Computed values

Cu1 P3 Si2 (P3m1), neutral native copper interstitial, 24-atom cell, from the pure elements | PET-MAD-S 1.6 (machine-learned potential) | defect formation energy 0.85 eV
GaAl2P3 (P3m1) | PET-OMat-S+D3(BJ) (machine-learned potential) | shear modulus (Hill average) 48.48 GPa | Young's modulus (Hill average) 122.4 GPa | elastic constant C11 160.1 GPa | elastic constant C12 54.51 GPa | elastic constant C13 43.58 GPa | elastic constant C33 170.3 GPa
EuCo2As2 (I4/mmm), (101) surface, 11.1 Å film | PBEsol | mean distance to the nearest neighbour 2.395 Å | distance between the film's outermost nuclei 10.17 Å | shortest distance between two atoms 2.199 Å
nickel (Fm-3m), zinc substitutional, 1 in 27 | r2SCAN | density of states within about 0.4 eV of the Fermi level 1.155 states/eV per atom | spin polarisation near the Fermi level -71.28 % | net spin moment of the cell 17.27 μB | largest spin moment on one atom 0.773 μB
SnSb2Te4 (R-3m), sheet, 2 layers | rev-vdW-DF2 | cleavage energy 0.34 J/m2
cubic Laves phase HfZn2, scandium-on-hafnium substitution, 1 in 8 | PBEsol | lattice constant a 7.230 Å | mean distance from the doped site to its 16 nearest neighbours 3.038 Å | change in volume per atom 0.265 %
vanadium diselenide (P-3m1) | PBE+D3(BJ) | net moment 0.16 μB/atom
HZO (001) (P2_1/c), 5.4 Å film | LDA | electron affinity 3.65 eV
Ir2PdNiSiGe3 (Pm) | PBEsol | volume 14.7 Å³/atom
Ge2 N4 Si1 (R3m) | PBEsol | static permittivity 15.0
Hf1 S2 Se2 Sn1 (Pm) | PET-MAD-S 1.6 (machine-learned potential) (remark: doubtful: it includes the strain energy of another functional's geometry) | energy of formation -1.02 eV/atom
C2 Mo1 Si1 (P3m1), neutral silicon vacancy (site 2 of 2), 32-atom cell, from the pure elements | LDA (remark: doubtful: it includes the strain energy of another functional's geometry) | defect formation energy 6.59 eV
Mo1 Pb2 (0001) (P6_422), 12.6 Å film | revPBE (remark: doubtful: it includes the strain energy of another functional's geometry) | surface energy 0.41 J/m2
Au1 Sn2 (Fm-3m) | r²SCAN+SOC (remark: doubtful: it includes the strain energy of another functional's geometry) | energy of formation -0.04 eV/atom; vs observed: Au1 Sn2 (Pbca): formation enthalpy = -10.14 kcal/mol, or -0.1466 eV/atom (298.15 K)
TiMoN2 (P-3m1), (10-10) surface, 9.8 Å film | BLYP | work function 3.93 eV
Mg1 O4 Zn3 (P3m1), phosphorus-on-oxygen substitution (site 2 of 4), 1 in 16 | LDA (remark: doubtful: it includes the strain energy of another functional's geometry) | substitution energy 5.31 eV
indium monotelluride (P-6m2), free-standing 2D crystal, 2 layers | SCAN | hole mass (harmonic mean over directions) 1.893 m_e
Al3 As1 N1 P1 (11-20) (P3m1), 5.5 Å film | WC | theoretical smallest direct gap 0.676 eV
Si2 Zr3 (100) (P4/mbm), 3.6 Å film | PBE | density of states within about 0.2 eV of the Fermi level 1.226 states/eV per atom
A-type lanthanum(III) oxide (0001), 18.6 Å film | RPBE+D3 (remark: doubtful: it includes the strain energy of another functional's geometry) | surface energy 0.80 J/m2
Bi1 Na3 O4 (100) (I-42m), 7.9 Å film | r2SCAN | mean distance to the nearest neighbour 2.080 Å | distance between the film's outermost nuclei 7.246 Å | shortest distance between two atoms 1.979 Å
wurtzite cadmium(II) sulfide (P6_3mc) | LDA | theoretical band gap 0.90 eV; vs observed: band gap = 2.42 eV (wurtzite, at Γ)
C15 ZrV2 (Fd-3m) | PBEsol | density of states within about 0.4 eV of the Fermi level 1.789 states/eV per atom
Li5In4, (0001) film, about 9 Å thick ({111} on the underlying cubic axes) | LDA | theoretical band gap 0.00 eV